Formula, Symmetry, Theory, Result
LaPtSb, P3m1, r2SCAN+rVV10, mean Bader basin volume (La) 22.0 Å³; mean Bader basin volume (Pt) 27.2 Å³; mean Bader basin volume (Sb) 26.6 Å³
LaPrZr2O7, Imma, r2SCAN, mean electron mass 1.00 electron masses
Cs2Te5, Cmcm, r2SCAN+rVV10, gap slope with pressure -115 meV/GPa; computed gap slope with log volume 2.01 eV; computed least direct gap slope with log volume 2.01 eV; hydrostatic bulk modulus 17.5 GPa
CaI6Pb2, R-3m, r2SCAN+rVV10 shifted to the HSE06 gap, refractive index at long wavelengths 2.31; electronic permittivity 5.31; refractive index at 589 nm 2.46; birefringence at long wavelengths 0.029; birefringence at 589 nm 0.043; Abbe number 11
Co3Ga2Mn3, Pmmm, r2SCAN, computed band gap 0.00 eV
AgRhSe2, P6_3/mmc, r2SCAN, electron mass (in the ab plane) 0.28 m_e; electron mass (along c) 0.23 m_e
AuH6Rb3, I4/mmm, r2SCAN, mean electron mass 0.39 electron masses
AsSeSn3Te, P2_1/m, r2SCAN+rVV10, resistivity times mean free path along worst axis 52.1 ×10⁻¹⁶ Ω m²